Calculated properties

At the PBEsol level, Mn3Se4 [Fd-3m] (on the lattice of Ni3Se4) shows a total magnetic moment per atom of 1.14 μ_B/atom.
At the PBEsol level, Sc3Mn2Pd [P4/mmm] shows a total magnetic moment per atom of 0.57 μ_B/atom.
According to PBEsol, Rb2MnFeC6N6 [Fm-3m] has a total magnetic moment per atom of 0.06 μ_B/atom.
At the HSE06 level, LaFeSnN [P4/nmm] (spins ferromagnetic) shows a total magnetic moment per atom of 0.68 μ_B/atom.
According to HSE06, MnCu14Al [P4/mmm] has a total magnetic moment per atom of 0.29 μ_B/atom.
At the PBEsol level, Ni2CoSn [F-43m] (remark: doubtful) shows a total magnetic moment per atom of 0.23 μ_B/atom.
At the r2SCAN level, K2LiTiCl6 [P-3m1] shows a total magnetic moment per atom of 0.10 μ_B/atom.
At the LDA level, Cr3FeAl4 [P4/mmm] (remark: not the ground state) shows a total magnetic moment per atom of 1.00 μ_B/atom.
At the HSE06 level, Sm2O2Se [P-3m1] shows a total magnetic moment per atom of 2.00 μ_B/atom.
According to r2SCAN, CrPd2Au6 [C2/m] has a total magnetic moment per atom of 0.46 μ_B/atom.
According to HSEsol, K3CeSb2S8 [P2_1/c] has a total magnetic moment per atom of 0.07 μ_B/atom.
According to PBEsol, CoPd5 [P-62m] (spins 120° spiral) has a total magnetic moment per atom of 0.00 μ_B/atom.
At the BEEF-vdW level, Mn2Mo2Cr3Ru [Pmmm] (at 9 GPa) (remark: doubtful) shows a total magnetic moment per atom of 0.36 μ_B/atom.
At the MS-PBEl level, Ca2RuSbO6 [C2/m] (on the lattice of Ca2RuBiO6) shows a total magnetic moment per atom of 0.10 μ_B/atom.
At the r2SCAN level, Al2Fe3Ge [R-3m] (remark: not the ground state) shows a total magnetic moment per atom of 0.92 μ_B/atom.
At the OFR2 level, Mn2Cu9Sb [P4/mmm] (at 4.5 GPa) shows a total magnetic moment per atom of 0.70 μ_B/atom.
At the r2SCAN level, Y6IrS12 [R-3] shows a total magnetic moment per atom of 0.13 μ_B/atom.
At the LDA level, Fe5CoRh2 [I4/mmm] (-2.25% biaxial strain in the (001) plane, other dimensions held) shows a total magnetic moment per atom of 2.06 μ_B/atom.
According to r2SCAN, Mn3SO8 [P2] (remark: not the ground state) has a total magnetic moment per atom of 0.92 μ_B/atom.
At the PBEsol level, Cd2CuC10N4O8H14Cl4 [P-1] shows a total magnetic moment per atom of 0.02 μ_B/atom.
According to HSE06, FeMnSb2O8 [Cmmm] has a total magnetic moment per atom of 0.75 μ_B/atom.
At the PBEsol level, Fe2NiB [I-4] (+1% uniaxial strain along [001], other dimensions held) shows a total magnetic moment per atom of 0.98 μ_B/atom.
At the PBEsol level, Co4Al3Si [P4/mmm] shows a total magnetic moment per atom of 0.14 μ_B/atom.
According to PBEsol, MnFe11Co4Pd2Ni2 [I4mm] (on the lattice of MnFe11Pt4Pd2Ni2) has a total magnetic moment per atom of 2.06 μ_B/atom.